Computed values

When Mn$_5$Ti$_4$O$_{18}$ (space group P-1) is calculated with PBEsol+U, the static ε$_r$ is 29.7. We ran HSE06 hybrid DFT on ZrSnSi$_2$Se$_6$ (space group Pc) and found that its theoretical band gap is 1.67 eV. We ran r2SCAN meta-GGA on Pd$_2$CuZn$_2$Ga (space group Pmc2$_1$) and found that its formation energy from the elements is -0.42 eV/atom. When Bi$_6$IrO$_{12}$ (space group R-3) is calculated with r2SCAN meta-GGA, the site magnetic moment (max.) is 1.01 μB, the magnetization is 0.00 T and the energy by which FM order is favored over the best competing order is -83 meV per magnetic atom. We ran HSE06 hybrid DFT on NaGa$_4$N$_4$H (space group P3m1) and found that its theoretical direct gap E$_g$^dir is 2.34 eV, its theoretical density is 5.13 g/cm3 and its formation energy ΔE$_{cp}$ relative to the most competing phases is 38 meV per atom. When CaSnN2 (space group R-3m) (carriers: electrons) is calculated with PBEsol, with HSE06's band energies, the acoustic-phonon resistivity share ρ$_{ac}$/ρ for electrons (nearest 5%) is 5 % and the conduction-band density-of-states mass from the HSE06 band structure is 0.21 m₀. When CdIn$_2$SnP$_4$ (space group I-4) is calculated with HSE06+D3, the cell volume per atom is 24.6 Å^3/atom. When Cs3AlBi2 (space group P21/c) is calculated with r2SCAN+rVV10, the incompressibility is 12 GPa.